Calculated properties

| Compound | Symmetry | System | Method | Remark | Result |
|---|---|---|---|---|---|
| NbMoTe4 | Amm2 | +1.6% uniaxial strain along [100] | r²SCAN+rVV10 | - | a-axis lattice constant 3.715 Å; b lattice parameter 13.80 Å; c 6.231 Å; mass density 7.271 g/cc; average nearest-neighbour interatomic distance 2.742 Å; shortest Nb–X distance (X in the first shell) 2.788 Å |
| Mn3FeV2Al2 | Fmmm | - | PBEsol | doubtful | longitudinal sound speed in the polycrystalline material 7.455 km s⁻¹; transverse sound velocity vt of the polycrystalline aggregate 4.256 km s⁻¹; elastic Debye temperature θD 620.8 K |
| rhombohedral Hf3Ti3Ir2 | R32, #155 | - | HISS | - | computed bandgap energy 0.00 eV |
| AuCu3Sn4 | P-3m1 | +1% uniaxial strain along [11-20] | PBEsol | - | volume 19.3 Å³ per atom |